Crystal	System	Theory	Remark	E_f at the electrode's EF (N2 and O2 molecule references) [eV]
N-for-O substitution in a monoclinic HfO2(010) stack with TiN(001) electrodes on both sides and 3.7 extra O per nm²	in monoclinic HfO2, 10.0 Å from the outermost electrode layer at interface 1, site with 3 Hf nearest neighbours, areal density 9.4×10¹³ cm⁻²	HSE06	one site in one model; not checked against measurements	3.97